First-principles data

1. Mo (molybdenum) in Im3̄m, adsorbed C* on the (110) facet, C bound to 4 terrace Mo midway between steps, C–C spacing 8.1 Å parallel to the steps, which run along [11̄1] between 11.5 Å terraces on non-reconstructed vicinal (5 4 1̄): PBEsol (remark: converged only to about 0.04 eV) change in the work function from the clean surface's 0.03 eV
2. Cu (copper) in Fm3̄m, Pb solute atom at the (100) surface, unreconstructed vicinal (9 1̄ 1) surface, steps along [011], terrace width 11.4 Å, one Pb per 7.6 Å of step length, Pb substituting for a surface-layer Cu atom in the middle of the terrace: PBEsol (remark: converged only to about 0.04 eV) change in the work function from the clean surface's -0.09 eV
3. Pt (platinum) in Fm3̄m, adsorbed S* on the (111) facet, unreconstructed vicinal (557), A-type steps, 13.6 Å terraces, one S per 8.3 Å of step, S in an fcc site at the step, bound to 1 edge and 2 terrace Pt atoms: PBEsol (remark: converged only to about 0.04 eV) change in the work function from the clean surface's -0.13 eV
4. Ru (elemental ruthenium) in P6₃/mmc, Ag solute atom at the (0001) surface, unreconstructed vicinal (011̄9), alternating A/B steps, avg. terrace width 10.5 Å, substitution site: top-layer Ru at base of close-packed A step (square microfacet), 1 Ag/8.1 Å of step: PBEsol (remark: converged only to about 0.04 eV) change in the work function from the clean surface's -0.01 eV
5. Ni in Fm-3m, adsorbed atomic O on the (111) surface, unreconstructed, with the A step (close-packed, with a square microfacet), on the vicinal (557) surface with terraces 12.0 Å wide, one O per 7.3 Å of step, with O at the step, in an hcp hollow, bonded to 2 Ni of the step's edge and 1 Ni of the terrace: PBEsol (remark: converged only to about 0.04 eV) change in the work function from the clean surface's 0.24 eV